Simulation summary

[GGA-PBEsol] Ba3CaRu4O12 (Amm2): Ba–neighbour distance averaged over the 8 closest atoms = 2.735 Å
[GGA-PBEsol] Ba3CaSn2Sb4 (C2): Ba–neighbour distance averaged over the 8 closest atoms = 3.555 Å, Ca–neighbour distance averaged over the 8 closest atoms = 3.473 Å